Relaxed structures from a DFT study of these cases:
- S on C's site with added H near the interface of SiO2 on 4H-SiC(11-20)
- S on C's site near the interface of SiO2 on 4H-SiC(11-20)

They can include metastable forms and reference structures, such as a clean host or a free molecule. Learned potentials proposed many of the starting structures, and made any amorphous part.

A periodic cell (C79H4O57SSi106, charge -2), relaxed in r2SCAN:
247
Lattice="10.6618 0 0 0 10.0772 0 0.455 0.5969 26.1351" pbc="T T T"
C 8.103 2.12 0.506
Si 2.814 0.162 0.604
C 2.829 2.084 0.567
C 4.56 7.086 0.63
C 6.424 9.529 0.623
Si 8.126 0.219 0.711
Si 4.577 5.194 0.697
C 10.06 7.228 0.723
Si 6.353 7.632 0.655
C 1.094 9.52 0.733
Si 1.026 2.642 0.763
Si 6.333 2.735 0.759
C 0.943 4.538 0.758
C 6.345 4.607 0.797
Si 9.93 5.359 0.769
Si 1.185 7.675 0.869
Si 9.031 2.738 2.128
Si 0.141 0.179 2.212
Si 5.461 0.157 2.163
C 5.472 2.047 2.242
C 0.13 2.064 2.249
Si 3.707 2.677 2.174
C 3.698 4.561 2.216
C 9.039 4.629 2.247
C 7.284 7.117 2.202
Si 3.733 7.722 2.234
Si 9.061 7.779 2.224
C 3.688 9.626 2.166
C 9.029 9.667 2.211
Si 1.925 5.172 2.273
Si 7.261 5.234 2.296
C 1.997 7.041 2.343
Si 2.818 0.173 3.729
C 2.81 2.069 3.718
C 8.149 2.098 3.701
C 4.629 7.111 3.746
C 1.045 9.619 3.738
C 6.375 9.627 3.709
Si 8.146 0.204 3.75
Si 1.029 2.689 3.785
Si 6.367 2.693 3.774
C 1.035 4.572 3.796
C 6.366 4.583 3.794
Si 4.595 5.214 3.769
Si 9.928 5.224 3.792
C 9.934 7.125 3.76
Si 1.058 7.731 3.807
Si 6.394 7.743 3.755
Si 0.158 0.175 5.297
Si 5.483 0.177 5.282
C 0.149 2.066 5.304
C 5.486 2.073 5.3
Si 3.707 2.699 5.282
Si 9.04 2.704 5.282
C 3.712 4.588 5.296
C 9.04 4.591 5.309
Si 1.937 5.217 5.326
Si 7.263 5.223 5.325
C 1.946 7.111 5.316
C 7.272 7.117 5.287
Si 3.724 7.737 5.302
Si 9.041 7.746 5.305
C 3.711 9.625 5.253
C 9.039 9.636 5.274
Si 2.839 0.187 6.808
Si 8.158 0.178 6.826
C 2.821 2.081 6.807
C 8.155 2.078 6.819
Si 1.046 2.698 6.847
Si 6.378 2.703 6.848
C 1.049 4.577 6.844
C 6.382 4.592 6.849
Si 4.604 5.24 6.848
Si 9.942 5.224 6.847
C 4.6 7.125 6.826
C 9.938 7.118 6.821
Si 1.055 7.734 6.848
Si 6.371 7.74 6.836
C 1.053 9.629 6.827
C 6.387 9.628 6.805
C 1.926 7.084 8.34
C 3.741 9.659 8.302
Si 0.157 0.193 8.383
C 0.163 2.085 8.382
C 5.503 2.082 8.381
Si 3.713 2.694 8.368
Si 9.056 2.705 8.373
C 3.727 4.583 8.374
C 9.059 4.592 8.374
Si 1.948 5.215 8.385
Si 7.284 5.227 8.385
C 7.289 7.119 8.357
Si 9.065 7.743 8.371
Si 3.669 7.785 8.431
C 9.049 9.631 8.35
Si 5.497 10.264 8.351
C 2.826 2.056 9.873
C 8.176 2.075 9.912
Si 1.07 2.695 9.939
Si 6.398 2.697 9.928
C 1.073 4.584 9.929
C 6.412 4.582 9.922
Si 4.633 5.214 9.918
Si 9.969 5.239 9.907
C 4.681 7.076 9.853
C 9.981 7.127 9.883
Si 6.41 7.741 9.9
Si 1.155 7.784 9.909
C 6.399 9.632 9.892
C 1.024 9.666 9.906
Si 2.834 10.179 9.872
Si 8.183 10.254 9.905
Si 3.48 7.939 10.976
Si 3.706 2.658 11.412
Si 9.071 2.704 11.45
C 3.739 4.549 11.445
C 9.085 4.593 11.442
C 7.345 7.122 11.427
Si 9.132 7.748 11.424
C 9.082 9.632 11.434
C 3.746 9.71 11.426
Si 5.506 10.266 11.443
C 5.509 2.083 11.469
C 10.835 2.093 11.513
Si 1.972 5.216 11.476
Si 7.309 5.226 11.45
C 1.918 7.083 11.492
Si 10.854 10.267 11.469
C 2.792 2.042 12.907
C 8.163 2.058 12.985
Si 6.404 2.692 13.023
C 6.443 4.578 13.01
Si 4.631 5.019 13.016
Si 10.007 5.236 12.959
S 4.554 7.142 13.006
C 10.008 7.115 12.978
Si 6.568 7.825 12.955
C 1.082 9.62 13.011
C 6.429 9.668 12.96
Si 2.875 10.228 13.014
Si 8.188 10.241 12.966
Si 1.087 2.723 13.07
C 1.131 4.619 13.051
Si 1.141 7.748 13.063
Si 9.044 2.719 14.442
C 3.817 9.714 14.43
C 5.437 2.07 14.541
Si 3.618 2.526 14.455
C 9.084 4.604 14.478
Si 7.332 5.306 14.498
C 7.347 7.169 14.504
Si 9.097 7.706 14.485
C 9.085 9.557 14.452
Si 5.489 10.248 14.536
Si 10.81 10.186 14.54
C 10.789 2.014 14.611
C 3.765 4.46 14.593
Si 2.053 5.334 14.6
C 2.008 7.212 14.682
Si 3.561 8.203 15.287
H 8.576 9.929 15.348
H 2.918 2.115 15.681
O 1.012 4.969 15.816
O 9.797 6.913 15.805
O 6.319 9.514 15.789
O 5.561 2.707 15.873
O 6.457 5.043 15.861
Si 10.079 5.284 15.903
O 4.871 7.347 15.864
O 0.601 9.449 15.94
O 8.501 2.333 15.969
O 0.39 2.395 16.036
Si 5.024 4.279 15.973
Si 6.401 7.878 15.958
Si 1.374 8.048 16.276
O 2.853 8.539 16.746
Si 9.729 2.79 16.949
O 9.646 4.414 17.223
O 4.342 4.586 17.406
O 7.099 7.525 17.402
O 0.904 7.249 17.637
O 9.71 2.066 18.372
Si 7.065 8.118 18.908
Si 4.424 4.291 18.976
O 5.595 8.796 19.034
Si 1.367 7.684 19.12
O 8.379 9.069 19.084
O 3.953 2.793 19.299
O 2.953 7.958 19.317
O 5.965 4.435 19.435
O 0.434 8.968 19.467
O 3.625 10.382 19.55
O 3.496 5.306 19.809
Si 4.168 8.902 19.782
Si 9.267 2.18 19.913
O 7.71 2.559 20.037
Si 9.644 9.306 20.083
Si 3.247 1.688 20.212
O 1.126 6.456 20.164
O 7.209 7.095 20.154
O 1.654 1.946 20.26
O 9.557 0.752 20.579
Si 6.795 3.737 20.631
O 10.14 3.238 20.767
Si 2.342 5.661 20.886
Si 0.949 2.916 21.344
O 7.694 4.864 21.339
O 9.572 8.437 21.427
O 4.441 8.598 21.356
O 1.748 4.304 21.507
Si 7.148 6.356 21.587
O 5.777 3.201 21.739
O 3.695 1.708 21.767
O 5.619 6.362 22.125
O 2.998 6.512 22.102
Si 4.359 7.348 22.374
Si 4.955 2.171 22.646
O 0.972 2.215 22.816
O 8.056 6.968 22.779
Si 8.909 8.335 22.878
O 5.858 0.899 22.996
O 7.911 9.547 23.2
Si 7.145 0.673 23.945
O 8.044 2.028 23.912
O 4.417 7.909 23.884
O 4.498 2.89 24.005
O 10.033 3.749 24.035
O 10.101 8.27 23.973
Si 0.845 3.098 24.169
O 2.206 3.996 24.329
O 7.596 4.565 24.422
Si 8.632 3.296 24.739
Si 3.63 3.662 25.111
Si 3.97 8.358 25.362
Si 10.302 8.985 25.405
O 6.453 10.507 25.408
O 4.321 5.092 25.505
Si 7.779 5.799 25.494
O 7.465 7.425 25.455
O 0.973 9.956 25.502
O 3.869 9.997 25.451
O 9.154 10.127 25.516
O 0.749 2.443 25.646
H 6.015 2.911 25.724
O 9.391 5.655 25.658
O 2.481 7.747 25.676
H 1.923 5.53 26.022
